Sn3GeSi2N8 (#44), neutral point defect V_{Sn} (6-fold site), 28 atoms/cell; MS2 (remark: doubtful); net spin moment of the cell: 3.997 μB; largest spin moment on one atom: 0.453 μB
γ-Ge3N4 (#227), point defect Al_{Ge} (4-fold site), site fraction 1/12; PBEsol (remark: doubtful: the moment doesn't fit the electron count, so bands are partly filled on this k-mesh); net spin moment of the cell: 0.811 μB; largest spin moment on one atom: 0.032 μB
InAlN2 (#156), neutral point defect V_{N} (next to 1 Al and 3 In), 36 atoms/cell; WC (remark: doubtful); net spin moment of the cell: 0.000 μB; largest spin moment on one atom: 0.000 μB
Al5P4As (#160), neutral point defect V_{P} (site 1 of 4), 30 atoms/cell; PBEsol+D3 (remark: doubtful); net spin moment of the cell: 0.333 μB; largest spin moment on one atom: 0.027 μB